Within r²SCAN, Zr2RuC (P63/mmc) is found to have a computed band gap of 0.0 eV.
Within HSE06@PBE, InGa2AlAs4 (P-4m2) (on the lattice of InGa2AlP4) is found to have a computed band gap of 1.7 eV.